compound	symmetry	case	theory	S (600 K, doping 1e+18 cm⁻³) [μV/K]	S (600 K, doping 1e+19 cm⁻³) [μV/K]	S (600 K, doping 1e+20 cm⁻³) [μV/K]
rhombohedral RbBe2(BO3)F2	R32, No. 155	mobile electrons	HSE06 + SOC	-506	-310	-133